Task: estimate the rev-vdW-DF2 result for ordered Hf₀.₈Zr₀.₂Se₁.₆Te₀.₄ (P3m1).
Answer: formation energy -1.25 eV per atom

Q: What does SevenNet-l3i5 (machine-learned potential) give for Ba₂AgAuTe₂F₂ (P4̄m2)?
A: The formation energy is -1.97 eV per atom.

Task: estimate the DFT (PBEsol) result for Zr8Ir5RhPd2 (Cm).
Answer: formation energy -0.82 eV per atom

Q: What does DFT (PBEsol) give for K₂GeBr₄ (I4/mmm)?
A: The formation energy is -1.36 eV per atom.

Q: What does MACE-MPA-0 (machine-learned potential) give for La2CdZnSb2O2 (P-4m2)?
A: The formation energy is -1.81 eV per atom.

Q: What does LAK give for Sr₅Bi₂OSe (P4/mmm) (remark: doubtful: it includes the strain energy of another functional's geometry)?
A: The formation energy is -1.69 eV per atom.

Task: estimate the rev-vdW-DF2 result for WSSe (P3m1) (P3m1 order with 33% unlike pairs).
Answer: formation energy -0.75 eV per atom

Q: What does WC give for SrYFe2O5 (P4/mmm) (remark: doubtful: it includes the strain energy of another functional's geometry)?
A: The formation energy is -2.25 eV per atom.